DFT-r2SCAN gives ordered MgHf0.5Zr0.5 (P4mm, No. 99) a volume-normalized absorption cross section of a small nanosphere in water (400–700 nm) of 12 μm²/μm³ and a volume-normalized absorption cross section of a small nanosphere in water (700–1350 nm) of 3.7 μm²/μm³.
DFT-r2SCAN predicts that AuCa2Ge2 (C2/m, No. 12) has a volume-normalized absorption cross section of a small nanosphere in water (400–700 nm) of 12 μm²/μm³ and a volume-normalized absorption cross section of a small nanosphere in water (700–1350 nm) of 6.4 μm²/μm³.